First-principles data

| Compound | Symmetry | Case | Method | Result |
|---|---|---|---|---|
| (011) orthorhombic CaAu2 surface | Imma, #74 | Au-terminated, with CaAu beneath | r2SCAN | outward displacement of the outermost Au atoms relative to the slab centre -0.29 Å |
| (010) orthorhombic RbEr2Cu3S5 surface | Cmcm, #63 | RbS2-terminated, with 2 Cu beneath | r2SCAN | outward displacement of the outermost Rb atoms relative to the slab centre -0.17 Å; outward displacement of the outermost S atoms relative to the slab centre -0.06 Å |
| AgCd2GaSe4 | I-42m | (001) surface, ending in half a plane of Cd over 2 Se | r2SCAN+rVV10 | outward displacement of the outermost Cd atoms relative to the slab centre -1.39 Å |
| Y6Ru2In | Immm | (011) surface, ending in half a plane of In over Y | r2SCAN | outward displacement of the outermost In atoms relative to the slab centre -0.32 Å |
| YMoB4 | Pbam | (100) surface, ending in B (out of YMoB) over B, YMo (out of YMoB), B, B, B, B, YMoB, B, B, YMoB and B | r2SCAN | outward displacement of the outermost B atoms relative to the slab centre -0.29 Å |
| YFe2Si2 | I4/mmm | (103) surface, ending in Fe over Si | r2SCAN | outward displacement of the outermost Fe atoms relative to the slab centre -0.37 Å |
| (100) FeB-type YPt surface | - | Pt-terminated, with Y beneath | r2SCAN | outward displacement of the outermost Pt atoms relative to the slab centre -0.23 Å |
| Ag2InSbS4 | Pmn21 | (010) surface, ending in Ag2S2 over Sb | r2SCAN+rVV10 | outward displacement of the outermost S atoms relative to the slab centre 0.13 Å; outward displacement of the outermost Ag atoms relative to the slab centre -0.54 Å |